Simulation summary

| Formula | Symmetry | System | Theory | Remark | Mean electron mass [electron masses] |
|---|---|---|---|---|---|
| ordered In0.25Ga0.75P0.75Sb0.25 | P1, #1 | - | PBEsol | - | 0.07 |
| Mg2ZnCdSn4O12 | Pm | - | PBE | - | 0.21 |
| ordered In0.3Ga0.5Al0.2Sb | Pm, #6 | - | r²SCAN+D3(BJ) | doubtful: the gap is so narrow that the bands may be inverted | 0.03 |
| HgIn2Se4 | C2, #5 | - | PBEsol | - | 0.07 |
| ordered W0.5Mo0.5S1.5Se0.5 | Cm, #8 | nanosheet, 2 layers thick | GLLB-SC | - | 0.40 |
| ordered Sn0.25Ge0.25Si0.5O2 | C2, #5 | - | LDA | - | 0.54 |
| In2Al3GaN6 | Cm | - | PBEsol+D3(BJ) | - | 0.19 |
| CsKAgInCl6 | F-43m, #216 | - | PBEsol | - | 0.26 |
| Sn3GeSi8 | C2, #5 | - | LDA | doubtful: it relaxed to a cell whose proportions differ from the given one's by over 8% | 0.26 |
| ordered Sn0.5Si0.125Ge0.375O2 | Imm2, #44 | - | PBE | - | 0.20 |
| CdTeMoO6 | P-42_1m, #113 | nanosheet, layer number N = 1 | r²SCAN+D3(BJ) | - | 1.06 |
| Na4B2O5 | C2/c | - | PBE | - | 0.52 |
| LaMnFeIr2As12 | P-1, #2 | - | PBE | doubtful | 0.45 |
| MgHfTiO5 | Amm2 | - | LDA+U | doubtful | 3.25 |
| HfSnSi2O8 | I-4m2, #119 | - | MS2 | - | 0.41 |
| Cs3SbAsI9 | P3m1, #156 | - | LAK | - | 0.27 |